DFT results

## Ti2V2C3 in C2/m
linear response in r2SCAN results
total EPC strength: 0.26